## hexagonal La2O3 (P-3m1), Si on La's site next to interstitial O, charge +2, spin 1/2, about Cs symmetry, nucleus: La with 7 O at 2.34 to 2.77 Å, 4.77 Å from the atom with the most spin
PBEsol on HSE06 geometries results
remark: the isotropic part lacks core polarization
A_iso(¹³⁹La): 5.91 MHz
anisotropic ¹³⁹La hyperfine coupling constant b (A∥ = a + 2b): 1.79 MHz